Q: What does Boltzmann transport at a constant relaxation time (r2SCAN's bands fitted to HSE06's, with spin-orbit coupling) give for SiC in R-3m (temperature: 900, bands: hse06, doping: 19)?
A: The Seebeck coefficient at 900 K and a hole concentration of 10¹⁹ cm⁻³ in the constant relaxation time approximation is 384 μV K⁻¹, the conductivity effective mass m*c for 10¹⁹ cm⁻³ p-type doping at 900 K is 0.35 m_e, the hole Fermi-surface complexity factor (carrier density 10¹⁹ cm⁻³, T = 900 K) is 2.5, the (S²σ)_max for hole doping (CRTA, τ = 10 fs, T = 900 K) is 32.9 μW/(cm K²), the peak thermoelectric power factor (PF) for holes along the most favourable axis at 900 K with a constant relaxation time of 10 fs is 34.0 μW/(cm K²) and the p-type power factor anisotropy at 900 K (best-axis peak over worst-axis value at the same doping) is 1.1.

Q: What does r2SCAN give for the (01-11) surface of LaNb7O19 in P321?
A: The surface formation energy is 1.07 J/m^2.

Q: What does Boltzmann equation in r2SCAN, with Pt's mass set to 106.4 give for ordered PtSe0.2S0.8 in P4_2/m (temperature: 300, mass of: Pt, mass: 106.4)?
A: The relative coherence contribution to the lattice thermal conductivity at room temperature (BTE, r2SCAN, one element's mass changed) is 0.50 %, the Γ_4ph/Γ_total of heat-carrying phonons at room temperature (r2SCAN, BTE, mass of one element changed) is 7.7 %, the phonon MFP at 50% κL accumulation at room temperature from the r2SCAN BTE with the atomic mass of one element modified is 210.0 nm, the r2SCAN phonon thermal conductivity in the a direction at room temperature from Boltzmann transport theory with one element's mass artificially altered is 53.87 W/(m K), the b-direction κph at room temperature from the Peierls–Boltzmann equation at the r²SCAN level, with one element assigned a different atomic mass is 53.87 W/(m K) and the phonon thermal conductivity in the c direction at room temperature from the BTE with r2SCAN force constants and one element assigned a different mass is 49.00 W/(m K).

Q: What does a model fitted to full electron-phonon transport (PBEsol, on bands fitted to HSE06's, with spin-orbit coupling) give for BaMg2BiSb in P3m1 (carriers: electrons)?
A: The peak n-type power factor (PF) is 21 μW/(cm K²).

Q: What does r2SCAN give for the (116) facet of DyCo2B2 in I4/mmm (NSP calculation)?
A: The surface formation energy is 2.33 J/m^2.

Task: estimate the PBEsol result for the (210) facet of TaNiB2 in Pnma (NSP calculation).
Answer: WF 4.91 eV

Q: What does HSE06 with spin-orbit coupling give for Sb2PTe3I3 in P31m?
A: The Eg (HSE06+SOC) is 0.78 eV, the valence-band-edge spin splitting calculated with HSE06 is 237 meV, the HSE06 spin-splitting energy ΔE at the CBM is 272 meV, the linear spin-splitting coefficient at the conduction band minimum (HSE06) is 2.70 eV Å, the Rashba contribution to the spin texture at the conduction band edge (HSE06) is 100 % and the uniaxial spin fraction at the CB edge (HSE06) is 50 %.

Task: estimate the r2SCAN result for Ni2GaSi2 in P6_3/mmc.
Answer: compression modulus 152 GPa